First-principles data

When Ga4Al4AsSb7 (space group Cm) is calculated with HSE06 hybrid DFT, the ΔH_f is -0.3 eV/atom. We ran AM05 on Mg4Pd5Au (space group P4/mmm) (remark: doubtful: it includes the strain energy of another functional's geometry) and found that its ΔH_f is -0.6 eV/atom.